First-principles data

When Co₃GaNb₂ (space group P6₃/mmc, #194) is calculated with WC, the DOS within ~0.4 eV of E_F is 1.282 states/eV per atom.